First-principles data

When rubidium-site strontium (Sr(Rb)) in RbBaScSi3O9 in P21/c is calculated with HSE (remark: further charges may be stable), the (+/0) thermodynamic transition level above the valence band edge is 5.84 eV and the (+/0) thermodynamic transition level below the conduction band edge is 0.67 eV. We ran r2SCAN+rVV10 with HSE06 band edges on a native bismuth interstitial (Bi(i)) in BiSb3Te6 in Cm (remark: further charges may be stable) and found that its (3+/+) thermodynamic transition level above the valence band edge is 0.44 eV, its (3+/+) thermodynamic transition level below the conduction band edge is 0.08 eV, its (+/-) thermodynamic transition level above the valence band edge is 0.45 eV and its (+/-) thermodynamic transition level below the conduction band edge is 0.07 eV. When boron-site silicon (Si(B)) in sodium tetrahydridoborate (NaBH4) in P42/nmc is calculated with r2SCAN with HSE06 band edges (remark: further charges may be stable), the (+/-) thermodynamic transition level above the valence band edge is 5.16 eV and the (+/-) thermodynamic transition level below the conduction band edge is 2.46 eV. When dysprosium-site magnesium (Mg(Dy)) in RbDyS2 in R-3m is calculated with r2SCAN+rVV10 with HSE06 band edges (remark: 4f levels left out), the (0/-) thermodynamic transition level above the valence band edge is 0.62 eV and the (0/-) thermodynamic transition level below the conduction band edge is 2.57 eV.